Computed values

PBEsol run on (100)-oriented MgAg8In2 surface [C2/m, no. 12], 14.3 Å thick film finished: WF = 4.16 eV
HSE06 run on ZrWMoN2 [Cc], (010) surface, 7.8 Å film finished: WF = 3.23 eV
LDA+U run on (11-20)-oriented Ta2VO6 surface [P-31m, no. 162], 7.7 Å thick film finished: WF = 4.60 eV
BEEF-vdW run on (100)-oriented BaMgAu2Ga surface [I-4m2, no. 119], 8.9 Å thick film finished: WF = 3.38 eV